Simulation summary

* aluminum nitride, (V_Al–H_i) defect complex, charge +1, spin 3/2, about Cs symmetry, nucleus: Al with 4 N at 1.87 to 1.88 Å, 1.88 Å from the atom with the most spin, mean of 2 alike, the lower in isotropic coupling's size of 2 such: DD-PBE0 on HSE06 geometries (remark: a state with opposed spins is lower; the ground state is unsure; the isotropic part lacks core polarization) isotropic ²⁷Al HFCC -9.29 MHz, b(²⁷Al) = (A_∥ − A_iso)/2 0.42 MHz
* OH-terminated amorphous SiO2 (4.1 OH nm⁻²), gain peak (mostly the antisymmetric C-H stretch of CH3 bonded to C) in the infrared difference spectrum (after less before, reacting groups only, field normal to the surface, 20 cm-1 line width) of the step O-H* + Si(nPr)(OMe)3 → O-Si(nPr)(OMe)2* + MeOH, 1.5 nm² cell: r2SCAN+rVV10 (remark: such values missed their lab check in r2SCAN+rVV10; one small patch, and a learned potential made the glass; the product may have lower forms) harm. freq. 3091 cm^-1
* single In atom adsorbed on a suspended 2H-MoTe2 monolayer: r2SCAN+rVV10 (remark: such values missed their lab check) trap level E_t − E_v (+1/0) 0.81 eV, trap depth E_c − E_t (+1/0) 0.36 eV, ε(+1/0) vs. vacuum -4.27 eV, trap level E_t − E_v (0/-1) 1.40 eV, trap depth E_c − E_t (0/-1) -0.22 eV, ε(0/-1) vs. vacuum -3.68 eV
* CH4 adsorbed on Ru(10-15): optB88-vdW//rev-vdW-DF2 (remark: the same calculation in rev-vdW-DF2 missed its lab check) adsorption energy (negative values indicate binding) -0.31 eV